Computed values

Crystal & Space group & System & Functional & Remark & Result \\
\hline
orthorhombic TeS$_2$ & P2$_1$2$_1$2 & light: 520, lifetime: 1, gap: HSE06, bands: semilocal, shift: 0.22 & a photovoltaic cell's simulation (drift-diffusion from r²SCAN+rVV10 and HSE06, with an input set by hand) & with an input set by hand & cell efficiency under the laser at 520 nm 43.6 %; open-circuit voltage under the laser at 520 nm 1.40 V; short-circuit current per watt under the laser at 520 nm 371 mA/W; fill factor under the laser at 520 nm 84 % \\
wurtzite ZnSe & P6$_3$mc & light: 520, lifetime: 1, gap: HSE06, bands: semilocal & a photovoltaic cell's simulation (drift-diffusion, with HSE06's gap and AMSET on r²SCAN's bands) & - & cell efficiency under the laser at 520 nm 61.2 %; open-circuit voltage under the laser at 520 nm 1.82 V; short-circuit current per watt under the laser at 520 nm 403 mA/W; fill factor under the laser at 520 nm 84 % \\
rhombohedral ordered Cd$_{0.2}$Zn$_{0.8}$Te & R3m & light: 520, lifetime: 1, gap: HSE06, bands: semilocal & a photovoltaic cell's simulation (drift-diffusion, with HSE06's gap and AMSET on r²SCAN's bands) & - & cell efficiency under the laser at 520 nm 46.6 %; open-circuit voltage under the laser at 520 nm 1.33 V; short-circuit current per watt under the laser at 520 nm 416 mA/W; fill factor under the laser at 520 nm 85 % \\
chalcopyrite LiInTe2 & I-42d & light: 520, lifetime: 1, gap: G0W0, bands: semilocal & a photovoltaic cell's simulation (drift-diffusion, with G0W0's gap and AMSET on r²SCAN's bands) & - & cell efficiency under the laser at 520 nm 0.00 % \\
ThTe2I2 & C2/m & light: 520, lifetime: 1, gap: HSE06, bands: semilocal & a photovoltaic cell's simulation (drift-diffusion, with HSE06's gap and AMSET on r²SCAN's bands) & - & cell efficiency under the laser at 520 nm 23.1 %; open-circuit voltage under the laser at 520 nm 0.81 V; short-circuit current per watt under the laser at 520 nm 365 mA/W; fill factor under the laser at 520 nm 78 % \\
beta-NaFeO2-type CdGeN$_2$ & - & - & a photovoltaic cell's simulation (drift-diffusion, with HSE06's gap and AMSET on r²SCAN's bands) & - & cell efficiency under the laser at 520 nm 50.4 %; fill factor under the laser at 520 nm 72 %; short-circuit current per watt under the laser at 520 nm 396 mA/W; open-circuit voltage under the laser at 520 nm 1.76 V \\
Ir2Si3Te3 & R-3 & light: 520, lifetime: 1, gap: HSE06, bands: semilocal & a photovoltaic cell's simulation (drift-diffusion, with HSE06's gap and AMSET on r²SCAN's bands) & - & cell efficiency under the laser at 520 nm 34.5 %; open-circuit voltage under the laser at 520 nm 1.00 V; short-circuit current per watt under the laser at 520 nm 416 mA/W; fill factor under the laser at 520 nm 83 % \\
BiAl3Te3 & C2221 & light: 520, lifetime: 1, gap: HSE06, bands: semilocal & a photovoltaic cell's simulation (drift-diffusion, with HSE06's gap and AMSET on r²SCAN's bands) & - & cell efficiency under the laser at 520 nm 39.1 %; open-circuit voltage under the laser at 520 nm 1.12 V; short-circuit current per watt under the laser at 520 nm 412 mA/W; fill factor under the laser at 520 nm 85 % \\
ZnGa2SnN4 & Pna21 & - & a photovoltaic cell's simulation (drift-diffusion, with HSE06's gap and AMSET on r²SCAN's bands) & - & cell efficiency under the laser at 520 nm 59.0 %; fill factor under the laser at 520 nm 88 %; short-circuit current per watt under the laser at 520 nm 412 mA/W; open-circuit voltage under the laser at 520 nm 1.63 V \\
rhombohedral ZnTe & R3m & light: 520, lifetime: 1, gap: HSE06, bands: semilocal & a photovoltaic cell's simulation (drift-diffusion, with HSE06's gap and AMSET on r²SCAN's bands) & - & cell efficiency under the laser at 520 nm 61.6 %; short-circuit current per watt under the laser at 520 nm 408 mA/W; fill factor under the laser at 520 nm 86 % \\
LiCu3Al4Te8 & P-4 & light: 520, lifetime: 1, gap: HSE06, bands: semilocal, shift: -0.05 & a photovoltaic cell's simulation (drift-diffusion from r²SCAN and HSE06, with an input set by hand) & with an input set by hand & cell efficiency under the laser at 520 nm 59.7 %; open-circuit voltage under the laser at 520 nm 1.70 V; short-circuit current per watt under the laser at 520 nm 406 mA/W; fill factor under the laser at 520 nm 86 % \\
tetragonal Cd$_3$Mg$_2$Ge$_5$P$_{10}$ & I-4 & light: 520, lifetime: 1, gap: HSE06, bands: semilocal & a photovoltaic cell's simulation (drift-diffusion, with HSE06's gap and AMSET on r²SCAN's bands) & - & cell efficiency under the laser at 520 nm 57.4 %; open-circuit voltage under the laser at 520 nm 1.61 V; short-circuit current per watt under the laser at 520 nm 412 mA/W; fill factor under the laser at 520 nm 87 % \\
orthorhombic ordered In$_{0.25}$Ga$_{0.75}$N & Pmn2$_1$ & - & a photovoltaic cell's simulation (drift-diffusion, with HSE06's gap and AMSET on r²SCAN's bands) & - & cell efficiency under the laser at 520 nm 54.6 %; fill factor under the laser at 520 nm 79 %; short-circuit current per watt under the laser at 520 nm 376 mA/W; open-circuit voltage under the laser at 520 nm 1.84 V \\
Cu3PS4 & Pmn21 & light: 520, lifetime: 1, gap: HSE06, bands: semilocal & a photovoltaic cell's simulation (drift-diffusion, with HSE06's gap and AMSET on r²SCAN's bands) & - & cell efficiency under the laser at 520 nm 42.1 %; open-circuit voltage under the laser at 520 nm 1.63 V; short-circuit current per watt under the laser at 520 nm 355 mA/W; fill factor under the laser at 520 nm 73 % \\